Calculations on the elementary step SiF2* → SiF* + F* on Si-covered Mo(110) with 14.3 preadsorbed Si atoms per nm² (slab area 1.12 × 10⁻¹⁴ cm² per cell) with harmonic transition-state theory on optB88-vdW//rev-vdW-DF2 (remark: the same calculation in rev-vdW-DF2 missed its lab check on clean surfaces' barriers; the saddle has no imaginary mode on a rigid slab) yield a log10 of the forward rate constant in s⁻¹ (200 °C) of 4.9, a log10 of the forward rate constant in s⁻¹ (300 °C) of 6.2, a log10 of the forward rate constant in s⁻¹ (400 °C) of 7.1, a log10 of the backward rate constant in s⁻¹ (300 °C, per site at unit coverages) of 7.4 and a log10 of the reaction probability per collision from the gas (300 °C) of 0.0.

Calculations on *CH3CCH → *CH2CCH + *H over Rh(211) with harmonic transition-state theory on RPBE//rev-vdW-DF2 yield a log10 of the forward rate constant in s⁻¹ (200 °C) of 6.7, a log10 of the forward rate constant in s⁻¹ (300 °C) of 7.7, a log10 of the forward rate constant in s⁻¹ (400 °C) of 8.4, a log10 of the backward rate constant in s⁻¹ (300 °C, per site at unit coverages) of 7.6 and a log10 of the reaction probability per collision from the gas (300 °C) of 0.0.